Q: What does DFT-r2SCAN give for Sc$_{Cu}$ in fcc Cu (remark: the same calculation in PBEsol missed its lab check)?
A: The elastic dipole P, with P$_{ij}$ = P δ$_{ij}$ (positive for expansion of the host) is 9.5 eV.

Q: What does harmonic transition-state theory on RPBE//rev-vdW-DF2 give for the elementary step CH$_{4}$* → CH$_{3}$* + H* over Al/Ni-terminated NiAl(110) with 12.8 Al adatoms per nm² (supercell area of 0.94 nm²) (remark: the surface itself rearranges)?
A: The common logarithm of the rate constant of the back reaction in s⁻¹ per site, at 300 °C and unit coverages is 0.2.

Q: What does r2SCAN+rVV10 give for the etch step (*Si)3Si(OH) + H2O(g) + H2O(g) → (*Si)2Si(OH)2 + *SiH + H2O(g) (H2O breaking the Si-Si back bond, with a second H2O as the proton's relay) on H-terminated Si(111) (one H per surface Si atom) (cell area 1.15 nm²) (remark: this method missed its lab check on barriers)?
A: The barrier height ΔE‡ above the adsorbed pre-reaction complex is 2.42 eV, the saddle-point energy relative to the separated-reactant asymptote is 1.49 eV and the E$_{a}$,rev (from adsorbed products) is 1.87 eV.

Q: What does DFT (LDA) give for charge-compensated Gd-doped tetragonal Hf$_{0.5}$Zr$_{0.5}$O$_{2}$ (P42/nmc) with Gd on 6.25% of cation sites and vacancies on 1.56% of O sites (coherent with the (111) plane of the polar phase at -1% biaxial strain, in its own most stable orientation, one SQS supercell (Hf$_{15}$Zr$_{15}$Gd$_{2}$O$_{63}$)) (remark: not checked against measurements)?
A: The shortest cell edge in the pseudocubic setting is 5.032 Å, the intermediate axis length of the pseudocubic unit cell is 5.053 Å and the pseudocubic long-axis length is 5.091 Å.